Calculated properties

We ran rev-vdW-DF2//r2SCAN+rVV10 on AlCl3/fluorinated w-ZnO(10-10) (11.9 F nm⁻²) (molecular adsorption, coverage 0.75 nm⁻²) (remark: not checked against measurements; counts from the monomer, though the vapour can be largely dimers; the surface is metastable, as it has a lower form; at best metastable, as a reacted form is lower in r2SCAN+rVV10; a bond of the surface opens) and found that its E_slab+ads − E_slab − E_ads,free is -1.62 eV.
We ran r2SCAN+rVV10//rev-vdW-DF2 on HF adsorbed on Mo(110) precovered with 10.7 O per nm² (1.12 nm² cell) (remark: the same calculation in rev-vdW-DF2 missed its lab check on clean surfaces; the layer has a lower arrangement that the search missed) and found that its chemisorption or physisorption energy (negative if bound) is -0.54 eV and its adsorption energy difference from the bare surface (positive if weaker) is -0.13 eV.